Simulation summary

| Formula | Space group | System | Theory | Electron affinity [eV] |
|---|---|---|---|---|
| BaBi2O6 | Fddd | (010) slab, 6.1 Å film | r2SCAN+rVV10 | 4.8 |
| SrMg2P2O8 | P-3 | (10-11) surface, 11.8 Å film | DFT-PBEsol | 2.1 |
| Pb5CdS6 | C2/m | (010) surface, 12.3 Å film | DFT-r2SCAN | 3.2 |
| Rb2P2MnS6 | P2_1/c | (010) slab, 12.2 Å film | GAM | 2.5 |
| Bi2Se2Te | Immm | (100) surface, 12.7 Å film | DFT-HSE06 | 4.1 |
| MgSn2As2 | - | (11-20) film, about 8 Å thick (on the ordered crystal's own axes), with Ge for the outermost Sn | DFT-r2SCAN | 4.6 |
| RbCoBiCl6 | P312 | (11-20) surface, 6.7 Å film | HISS | 3.2 |
| K6AsBi | P-6m2 | (11-20) surface, 5.9 Å film | DFT-HSE06 | 1.7 |